Calculated properties

[LDA] a (110) superlattice of perovskite SrTiO3 and SrHfO3, 1 and 1 cation planes in turn, stress-free, space group P21, pseudocubic axes a ≤ b (remark: the same calculation in PBEsol on the r2SCAN+rVV10 structure missed its lab check): optical dielectric constant ε_opt (E ∥ a) = 5.10, ε∞ (E ∥ b) = 5.13, electronic (ion-clamped) permittivity along c = 4.84
[optB88-vdW//r²SCAN+rVV10] hydroxylated (-111) surface of monoclinic ZrO2, with 4.5 bridging OH groups per nm², reaction O-H* + HfCpCl3 → O-Hf(C5H5)Cl2* + HCl (HfCpCl3 = trichloro(cyclopentadienyl)hafnium), lateral cell area: 1.33 nm² (remark: r2SCAN+rVV10 missed its lab check on barriers; a higher saddle may lie on the way; an unconfirmed saddle): ΔE‡ relative to the separated reactants = -1.33 eV
[r²SCAN ΔSCF on r²SCAN+rVV10 geometries] hydroxylated (-111) surface of monoclinic HfO2 with 2.3 terminal and 2.3 bridging OH groups per nm², surface O atom (bonded to H and Hf, and to B of the adsorbate; 0.2 Å above the adsorbate-free surface's top heavy atom) beside reacted B2H6 (rearranged), adsorption density 0.76 nm⁻² (remark: its lab check passed, but had no case like this; other products may be lower): O 1s BE (vs. E_vac of the adsorbate-free surface, one-point calibration to experiment) = 538.45 eV, O 1s relative binding energy (substrate line set to zero) = 3.25 eV, initial-state component of the O 1s binding energy shift with respect to the substrate line = 1.72 eV, final-state relaxation term in BE(O 1s) − BE(substrate O 1s) = 1.53 eV
[PBE0-D3(BJ)//ωB97X-D3(BJ)] gas-phase ligand exchange Ir(acac)(CO)2 + Si2H6 → IrH(CO)2 + CH3C(O)CHC(CH3)OSiH2SiH3, acac: acetylacetonate (remark: not checked against measurements): enthalpy of reaction at 298 K = 155.2 kJ mol⁻¹
[RPBE] Ni at the coincidence interface of Mo(110) with Ti-terminated TiN(111), one solute atom per 0.98 nm², matched at 14:13 surface cells, rotated by 0.8°, TiN strained by 0.2% and -2.7% (remark: the same calculation in r2SCAN missed its lab check; an idealized interface, with no sites tried inside the TiN): solute-induced change in the work of separation per solute atom in the Rice-Wang model, solute on the Mo side after fracture (negative = embrittling) = -0.40 eV
[DD-RSH-CAM] carbon (C) (Fd-3m, No. 227), substitutional niobium: highest stable defect charge state = 1 e, lower limit of the stable charge states = -1 e
[PBE0-D3(BJ)//ωB97X-D3(BJ)] reactant complex of the gas-phase reaction MoH2Cp2 + SiH3NHSiH3 → MoH(N(SiH3)2)Cp2 + H2, singlet; second reactant: a molecular model of an imide bridge; surface modeled: silicon nitride (remark: not checked against measurements): enthalpy relative to the separated reactants at 298 K = -33.6 kJ mol⁻¹
[B2GP-PLYP-D3(BJ)//ωB97X-D3(BJ)] the gas-phase dissociative ionization e⁻ + WO2Br → WOBr + O⁺ + 2 e⁻ (remark: not checked against measurements): 0 K thermochemical threshold energy = 20.96 eV